First-principles data

Crystal  Space group  Case  Method  Remark  Result
reaction (SiH3)2O(g) + e⁻ → SiH2(OSiH3)(g) + H⁻(g)  -  -  ωB97M-V//ωB97X-D3(BJ)  not checked against measurements  thermochemical threshold energy at 0 K 3.21 eV
the reaction Co(CH2CHCH2)* + H* → Co* + CH3CHCH2* on Al/Co-terminated CoAl(110)  -  -  harmonic transition-state theory on RPBE//rev-vdW-DF2  the program warned about an electronic state; may include the slab's own magnetism  log10 of the forward rate constant in s⁻¹ (200 °C, per site at unit coverages) -4.8; log10 of the forward rate constant in s⁻¹ (300 °C, per site at unit coverages) -1.8; log10 of the forward rate constant in s⁻¹ (400 °C, per site at unit coverages) 0.3
isolated neutral Ar–Lu diatomic system  -  lowest electronic state found, relative to the separate atoms  scalar-relativistic MP2  not checked against measurements; less sure, as one determinant describes the pair poorly  interaction energy (3 Å apart) 0.322 eV; interaction energy (3.25 Å apart) 0.155 eV; interaction energy (3.5 Å apart) 0.074 eV
the reaction CH2NH* → CHNH* + H* on Hf/N-terminated HfN(100)  -  -  RPBE//rev-vdW-DF2  not checked against measurements; the program warned about an electronic state  reaction energy (each species adsorbed separately) 0.15 eV
Langmuir–Hinshelwood reaction between Mo(NH2)I3* and H* giving Mo(NH2)I2* and HI* on Mo/N-terminated beta-Mo2N(001)  -  -  RPBE//rev-vdW-DF2  this method puts whole depositions too far uphill; the program warned about an electronic state; close to its periodic image, so may depend on the cell's size  reaction energy (each species adsorbed separately) 1.65 eV
initially bare RuAl(110), after adsorbing 4.0 Cl per nm²  -  1.00 nm² cell  r2SCAN+rVV10  r2SCAN+rVV10's magnetism here may be an artefact  number of broken back bonds in the cell 0.0
tausonite (strontium titanate)  -  Mg interstitial defect  DFT-r2SCAN  -  Bader charge of the Mg atom (defect charge +2) 1.71 e
the gas-phase reaction Hf(MeCp)2(CH3)2 + HOSiH2OSiH2OH → Hf(OSiH2OSiH2OH)(MeCp)(CH3)2 + MeCpH  -  second reactant: a molecular model of a pair of neighbouring silanols; surface modeled: silica; MeCpH: 1-methylcyclopentadiene  ωB97X-D3(BJ)  -  H-O distance (shorter reacting bond in the second reactant) 0.96 Å; H-O Mayer bond order (shorter reacting bond in the second reactant) 0.94; H-O distance (longer reacting bond in the second reactant) 0.97 Å; H-O Mayer bond order (longer reacting bond in the second reactant) 0.93
a free-standing (100) film of 6 cation layers cut from antipolar orthorhombic (Pbca) Hf0.5Zr0.5O2  -  indexed on a 10.0 × 5.2 × 5.1 Å cell, Hf and Zr in alternate planes, with 2 H2O taken up on each face per 27 Å² cell  one-shot HSE06 on r2SCAN+rVV10 orbitals and geometries  the same calculation in r2SCAN+rVV10 missed its lab check  surface energy (mean of both faces, relative to the crystal and free H2O at 0 K) -0.03 J/m²; energy change from the bare film (per H2O taken up, negative if favorable) -1.558 eV
Al at the Σ11 (113)[1-10] symmetric tilt grain boundary in fcc Cu  -  one solute atom per 0.85 nm²  DFT-PBEsol  only its sign in r2SCAN was checked against measurements  Rice-Wang change in the work of separation per solute atom (negative if embrittling) (solute at its most stable site on either fracture surface) 0.01 eV
wz-GaN with a cation-site Sc concentration of 16.7%  -  (0001) film at -2% biaxial strain, one quasi-random Ga40Sc8N48 cell, single domain  r2SCAN+rVV10  this method missed its lab check  piezoelectric constant d33,f of a clamped film (along its normal) 2.16 pm/V
P21/c ZrO2 co-doped with 3.12% Y and 3.12% Sc on the cation sublattice, charge-compensated by vacancies on 1.56% of O sites  -  stress-free, one quasi-random Zr30YScO63 cell  DFT-HSE06  not checked against measurements  mean optical permittivity 4.45
an isolated pair of neutral F and Sn atoms  -  lowest electronic state found, relative to the separate atoms  scalar-relativistic LDA  not checked against measurements  interaction energy (0.5 Å apart) 894.5 eV; interaction energy (0.6 Å apart) 499.4 eV; interaction energy (0.7 Å apart) 293.7 eV; interaction energy (0.8 Å apart) 180.7 eV; interaction energy (0.9 Å apart) 114.0 eV; interaction energy (1 Å apart) 70.52 eV
Σ9 (221)[1-10] symmetric tilt grain boundary in rock-salt ZrN  -  -  DFT-r2SCAN  -  radius of the largest interstitial hole, to the nearest nucleus 2.23 Å
otherwise H-covered Si(001)-2×1, with its top layer of Ge  -  band of the antisymmetric B-H stretch of BH2 bonded to two Ge (one mode per cell) at the reacting site after the step B2H6(g) → BH3* + BH3(g) (at the two atoms of one dimer (bare Ge and bare Ge)), 2.4 nm² cell  rev-vdW-DF2  not checked against measurements; the product may have lower forms  infrared intensity (per cell, field normal to the surface) 0.0 km/mol
a parallel bilayer of BN in Ab Bc stacking  -  sites lettered from the bottom, anions in capitals, doped by two symmetric gates, carriers at 300 K, atoms held fixed  r2SCAN+rVV10  not checked against measurements; rough if the carriers fill a light pocket  Fermi level minus the valence band maximum with 3×10¹³ holes per cm² 3 meV; Fermi level minus the valence band maximum with 1×10¹³ holes per cm² 30 meV; Fermi level minus the valence band maximum with 0.3×10¹³ holes per cm² 58 meV
diamond (carbon)  -  N on a lattice site, charge +1  r2SCAN + T-matrix  not checked against measurements  resonant phonon-scattering frequency 28 THz
isolated neutral Be–As diatomic system  -  lowest electronic state found, relative to the separate atoms  scalar-relativistic LDA  not checked against measurements  interaction energy (0.1 Å apart) 9240.7 eV; interaction energy (0.125 Å apart) 6413.0 eV; interaction energy (0.15 Å apart) 4641.4 eV; interaction energy (0.2 Å apart) 2637.8 eV; interaction energy (0.25 Å apart) 1635.4 eV; interaction energy (0.3 Å apart) 1090.7 eV
SiH2OC(CH3)(CHC(CH3)(O))* → SiHOC(CH3)(CHC(CH3)(O))* + H* on Mo(110)  -  -  rev-vdW-DF2  -  Si-H distance in the transition state (breaking bond) 2.00 Å; magnitude of the transition state's imaginary frequency (rigid slab) 571 cm-1; net Bader charge on the adsorbate in the transition state -2.10 e; zero-point correction to the forward barrier -0.10 eV
Si3H8 adsorbed on Ru/Si-terminated CsCl-type RuSi(110)  -  -  detailed balance with unit sticking on optB88-vdW//rev-vdW-DF2  the same calculation in rev-vdW-DF2 missed its lab check on binding energies; an adsorbate has partly split  log10 of the desorption rate constant in s⁻¹ (200 °C) -17.0; log10 of the desorption rate constant in s⁻¹ (300 °C) -10.6; log10 of the desorption rate constant in s⁻¹ (400 °C) -6.2
the reaction AlH(N(CH3)2)2* → Al(N(CH3)2)2* + H* on Al-terminated γ-TiAl(110)  -  -  harmonic transition-state theory on optB88-vdW//rev-vdW-DF2  the same calculation in rev-vdW-DF2 missed its lab check on barriers  log10 of the forward rate constant in s⁻¹ (200 °C) 11.3; log10 of the forward rate constant in s⁻¹ (300 °C) 11.8; log10 of the forward rate constant in s⁻¹ (400 °C) 12.2; log10 of the backward rate constant in s⁻¹ (300 °C, per site at unit coverages) 8.6; log10 of the reaction probability per collision from the gas (300 °C) 0.0
bare (0001) face of ruthenium  -  reaction MoF6 → MoF5* + F*, 1.01 nm² cell, gas at 10 Pa  transition-state theory on r2SCAN+rVV10  this method missed its lab check on sticking probabilities  Arrhenius activation energy of the reaction from the adsorbed state (250 °C) 0.05 eV; log10 of the prefactor of the reaction from the adsorbed state in s⁻¹ (250 °C) 12.7; log10 of the rate constant of the reaction from the adsorbed state in s⁻¹ (250 °C) 12.3; log10 of the reverse rate constant in s⁻¹ (250 °C) 6.3; log10 of the reaction probability per collision (250 °C) 0.0
NH3 adsorbed on the Si/Ti-terminated Ti5Si3(0001) surface  -  -  detailed balance with unit sticking on optB88-vdW//rev-vdW-DF2  the same calculation in rev-vdW-DF2 missed its lab check on binding energies; the program warned about an electronic state  log10 of the desorption rate constant in s⁻¹ (200 °C) 3.1; log10 of the desorption rate constant in s⁻¹ (300 °C) 5.3; log10 of the desorption rate constant in s⁻¹ (400 °C) 6.7
2H-MoS2  P63/mmc  Ta on Mo's site, with the pure elements as reservoirs  r2SCAN+rVV10 with HSE06 band edges  not checked against measurements  formation energy with Fermi level in mid gap -1.14 eV; most stable charge with Fermi level in mid gap -1 e
gaseous BFI2  -  name: fluorodiiodoborane  B2GP-PLYP-D3(BJ)//ωB97X-D3(BJ)  not checked against measurements  adiabatic ionization energy (the cation is rearranged) 9.49 eV; adiabatic electron affinity 0.84 eV; anion vertical detachment energy 2.01 eV
clean α-Al2O3(0001)  -  surface Al atom (bonded to 3 O, and to C of the adsorbate; 0.2 Å above the adsorbate-free surface's top heavy atom) beside intact adsorbed CO, coverage 0.73 per nm²  r2SCAN on r2SCAN+rVV10 geometries  -  Bader charge of Al (ground state) 2.46 e; Bader charge of Al (with the core hole, counting its charge) 2.93 e
4H-silicon carbide  -  Ni interstitial defect, 4H polytype, charge +2, spin 1, about C3v symmetry, nucleus: Si with 4 C at 1.87 to 1.93 Å, 3.78 Å from the atom with the most spin, mean of 3 alike  DFT-HSE06  the isotropic part lacks core polarization  isotropic ²⁹Si hyperfine coupling a -5.23 MHz; axial ²⁹Si hyperfine coupling b (A∥ = a + 2b) -1.01 MHz
gaseous 1,1-dimethylhydrazine (Me2NNH2)  -  N atom (bonded to 2 H and N), isolated molecule  HSE06 ΔSCF on r2SCAN+rVV10 geometries  -  core-level N 1s binding energy (from the vacuum level, calibrated to one measured line) 405.56 eV; core-level N 1s binding-energy shift (relative to N bonded to 3 H in gaseous NH3) 0.04 eV
clean (100) facet of the cubic polymorph of TaN (distorted structure)  -  surface Ta atom (bonded to 5 N, and to O of the adsorbate; 0.5 Å below the adsorbate-free surface's top heavy atom; one of 2 alike) beside reacted acetylacetone (enol) (split into C5H7O (on Ta) and OH (on Ta)), coverage 0.65 per nm²  PBEsol ΔSCF on r2SCAN+rVV10 geometries  its lab check passed, but had no case like this; the thin slab distorts; the surface is metastable, as it has a lower form; the slab is probably too thin, so it may be 0.4 eV off; other products may be lower  core-level Ta 4f7/2 binding-energy shift (relative to the substrate's own line) 0.01 eV
the reaction Ti(HCl)(NH)Cl* → Ti(NH)Cl* + HCl* on N/Ti-terminated TiN(100)  -  -  harmonic transition-state theory on RPBE//rev-vdW-DF2  freeing the products takes more than this barrier; a reactant or product has no intact minimum  log10 of the forward rate constant in s⁻¹ (200 °C) 11.5; log10 of the forward rate constant in s⁻¹ (300 °C) 11.7; log10 of the forward rate constant in s⁻¹ (400 °C) 11.8
perovskite SrTiO3 with 2 Al for Ti and 1 O vacancy in 4 formula units  -  lowest arrangement found, stress-free, space group P4/mmm, pseudocubic axes a ≤ b ≤ c, single domain at 0 K and fixed strain  DFT (LDA)  the same calculation in r2SCAN+rVV10 missed its lab check; omits the quantum motion that keeps real SrTiO3 non-polar  permittivity between fields of ±1 MV/cm (along c) 60.1; polarization induced by 1 MV/cm (along c) 5.23 μC/cm²; energy density stored at 1 MV/cm (along c) 2.56 J/cm³
Lu3Pt4  R-3, No. 148  r2SCAN structure  r2SCAN + Boltzmann transport with a constant mean free path  not checked against measurements  transverse orbital magnetoresistance Δρ/ρ (averaged over three axes, with field times mean free path at 100 T nm) 2.7 %; transverse orbital magnetoresistance Δρ/ρ (averaged over three axes, with field times mean free path at 1000 T nm) 59 %; longitudinal orbital magnetoresistance Δρ/ρ (averaged over three axes, with field times mean free path at 100 T nm) 1.4 %; longitudinal orbital magnetoresistance Δρ/ρ (averaged over three axes, with field times mean free path at 1000 T nm) 25 %